{"formula": "Sr4PbTe5", "sg": "I4/m", "xc": "rev-vdW-DF2", "remark": "doubtful: it includes the strain energy of another functional's geometry", "E_f [eV atom⁻¹]": -1.50}
{"formula": "BaMg4Ga2Sn", "sg": "P4/mmm", "xc": "DFT-r2SCAN", "E_f [eV atom⁻¹]": -0.35}
{"formula": "ordered ScP0.25Sb0.75", "sg": "Cmmm, orthorhombic", "xc": "MACE-MPA-0 (machine-learned potential)", "E_f [eV atom⁻¹]": -1.03}
{"formula": "MnCd3Te4", "sg": "P-43m, cubic", "xc": "PET-OMat-S (machine-learned potential)", "remark": "not the ground state", "E_f [eV atom⁻¹]": -0.38}
{"formula": "beta-cobalt pyrophosphate", "xc": "DFT-HSE06", "E_f [eV atom⁻¹]": -2.12}
{"formula": "Y2CuZnAs2O2", "sg": "P-4m2, tetragonal", "xc": "DFT (LDA)", "remark": "doubtful: it includes the strain energy of another functional's geometry", "E_f [eV atom⁻¹]": -1.97}
{"formula": "ScHfSnN", "sg": "P63mc", "xc": "mBEEF", "remark": "doubtful: it includes the strain energy of another functional's geometry", "E_f [eV atom⁻¹]": -1.24}
{"formula": "Ba2Au3Ge", "sg": "Pmm2, orthorhombic", "xc": "DFT-PBEsol", "E_f [eV atom⁻¹]": -0.65}
{"formula": "MgRh5", "sg": "P-62m", "xc": "r2SCAN+D3(BJ)", "E_f [eV atom⁻¹]": -0.11}
{"formula": "LiAgPbF6", "sg": "P312", "xc": "DFT-r2SCAN", "E_f [eV atom⁻¹]": -2.09}
{"formula": "TaW4", "sg": "I4/m, tetragonal", "xc": "optB88-vdW", "E_f [eV atom⁻¹]": -0.08}
{"formula": "In3Al2SbAs4", "sg": "R3m, rhombohedral", "xc": "DFT-r2SCAN", "E_f [eV atom⁻¹]": -0.39}
{"formula": "Cs2Mg2Si2O7", "sg": "P-31m, trigonal", "xc": "DFT (LDA)", "remark": "doubtful: it includes the strain energy of another functional's geometry", "E_f [eV atom⁻¹]": -2.84}
{"formula": "KCd2InSe4", "sg": "I-42m, tetragonal", "xc": "PBEsol+D3(BJ)", "remark": "doubtful: it includes the strain energy of another functional's geometry", "E_f [eV atom⁻¹]": -0.57}
{"formula": "HgZn3S3Te", "sg": "R3m, rhombohedral", "xc": "DFT-PBEsol", "E_f [eV atom⁻¹]": -0.52}
{"formula": "KSbTe2", "sg": "P4mm", "xc": "PET-OMat-S+D3(BJ) (machine-learned potential)", "E_f [eV atom⁻¹]": -0.38}
{"formula": "Ga6Se5S", "sg": "P3m1, trigonal", "xc": "rVV10", "E_f [eV atom⁻¹]": -0.58}
{"formula": "CaAuH3", "sg": "R3m", "xc": "SG4", "E_f [eV atom⁻¹]": -0.26}
{"formula": "ordered Cd0.5Hg0.5S", "sg": "Pmc2_1, orthorhombic", "xc": "AM05", "remark": "doubtful: it includes the strain energy of another functional's geometry", "E_f [eV atom⁻¹]": -0.35}
{"formula": "Ga7P6Sb", "sg": "R3m, rhombohedral", "xc": "r2SCAN+D4", "E_f [eV atom⁻¹]": -0.44}
{"formula": "ordered Hf0.25Zr0.75B", "sg": "Cm, monoclinic", "xc": "PET-OMAD-S (machine-learned potential)", "E_f [eV atom⁻¹]": -0.79}
{"formula": "NaBaLaWO6", "sg": "F-43m, cubic", "xc": "DFT-PBEsol", "E_f [eV atom⁻¹]": -2.69}
{"formula": "SrZn4Si3", "sg": "P4/mmm", "xc": "DFT-r2SCAN", "E_f [eV atom⁻¹]": -0.19}
{"formula": "Rb3K2AgBi2", "sg": "R-3m", "xc": "DFT-r2SCAN", "E_f [eV atom⁻¹]": -0.47}